At the DFT-HSE06 level, Cu<sub>2</sub>KNaRb<sub>2</sub>Sb<sub>2</sub> (Pm) shows an average of the 2 shortest interatomic distances from the Sb site of 2.519 Å.
At the DFT-PBEsol level, La2AgSb2O (C2/m) shows an average of the 2 shortest interatomic distances from the Sb site of 2.789 Å.